formula	case	functional	remark	-1/-2 trap level above the silicon valence band edge [eV]
a Si vacancy with added 2 H near the interface of SiO2 on Si(001) (model 3)	3.4 Å into the Si from interface 1	HSE	one site in one model; one charge is only metastable; this method missed its lab check	1.27